NaSrAs (P6₃/mmc, No. 194)
functional: HSEsol
ΔH_f: -0.91 eV per atom

Lu6NiIn2 (Immm), no spin
functional: DFT-r2SCAN
ΔH_f: -0.37 eV per atom

KBH4 (Pm-3n)
functional: DFT-r2SCAN
ΔH_f: -0.43 eV per atom
expt.: KBH4 (Fm-3m): formation enthalpy = -227.4 kJ/mol (298 K)

CsGaF₃ (Fm-3m, No. 225)
functional: r2SCAN+rVV10
ΔH_f: -2.81 eV per atom

Na₃ScO₃ (C2/m, No. 12)
functional: DFT-r2SCAN
ΔH_f: -2.21 eV per atom

Sr₂CrS₃ (P4/nmm, No. 129)
functional: DFT-r2SCAN
ΔH_f: -1.85 eV per atom

BaCaAuBi (F-43m), no spin
functional: r2SCAN+rVV10
ΔH_f: -0.92 eV per atom

NaCa2Pd3As3 (P-6m2)
functional: DFT-r2SCAN
ΔH_f: -0.84 eV per atom

A15 V₃Ge (Pm-3n, No. 223)
functional: DFT-r2SCAN
ΔH_f: -0.38 eV per atom
expt.: formation enthalpy = -141.2 kJ/mol (cubic, 298 K)

CsNbTeO6 (Imma)
functional: DFT-r2SCAN
ΔH_f: -2.08 eV per atom

CsAgBr2 (P4/nmm)
functional: DFT-HSE06
ΔH_f: -1.24 eV per atom

Th₂Pd₂Sn (P4/mbm, No. 127)
functional: DFT-PBEsol
ΔH_f: -0.87 eV per atom